DFT results

DFT (PBEsol) run on RbCo2Se2 (I4/mmm), Te substituting for Se, 1 in 10 finished: a = 3.839 Å, unit-cell parameter c = 13.71 Å, mean distance between the dopant and its 4 nearest neighbours = 2.470 Å, lattice volume change on a per-atom basis = 1.972 %
DFT (r2SCAN) run on BaAlGe (P6₃/mmc, no. 194), Rb_Ba center (site 1 of 2), site fraction 1/16 finished: a = 4.348 Å, unit-cell parameter c = 20.93 Å, mean distance between the dopant and its 12 nearest neighbours = 3.687 Å, lattice volume change on a per-atom basis = 0.368 %